* amorphous InGaZnO4 with a low mass density of 5.24 g cm⁻³, O atom (neighbours Ga at 1.85 Å (which has 4 O), In at 2.06 Å (4 O), In at 2.10 Å (4 O); 2.82 Å from the defect) at an O vacancy holding one H (charge -1; as H on metal; the missing O was bonded to 1 In and 2 Zn; nearest metals In at 1.7 Å, Zn at 1.8 Å, Zn at 1.9 Å, Zn at 2.5 Å and Zn at 3.2 Å): HSE06 on r²SCAN geometries (remark: such values missed their lab check; a learned potential made the glass; metals trap two of the electrons, and in HSE06 such forms are almost never as stable as charge +1) C_Q (e²qQ/h) of ¹⁷O 4.50 MHz, η (EFG) 0.23